According to HSEsol, the Ta-V-Pt compound TaVPt$_2$ (space group No. 12) has a DOS within ~0.4 eV of E$_F$ of 0.569 states/eV per atom and an alloy formation enthalpy from the Pmma parent compounds VPt and TaPt of -28.23 meV atom⁻¹. At the HSE06 level, the (001) surface of Ni2AuCu8 (space group C2/m) (16.5 Å film) shows a work function φ of 4.3 eV. According to HSE06, a Si$_\text{In}$ center (site 1 of 7) in As1 In7 N3 P3 (space group No. 8) (7.14% Si) has a DOS within ~0.4 eV of E$_F$ of 0.098 states/eV per atom. At the r²SCAN level, a neutral N vacancy (site 6 of 8) in In6GaAlN8 (space group Pm) (32-atom cell) (remark: doubtful) shows a total spin moment per cell of 0.500 Bohr magnetons and a largest on-site spin moment of 0.019 Bohr magnetons.